Compound, Space group, Functional, Remark, ΔH_mix relative to CoTeBr (R3m) and RhTeBr (R3m) [meV atom⁻¹]
Rh3CoTe4Br4, No. 160, HISS, doubtful: it includes the strain energy of another functional's geometry, 2.026
Co3RhTe4Br4, R3m, HISS, doubtful: it includes the strain energy of another functional's geometry, 3.426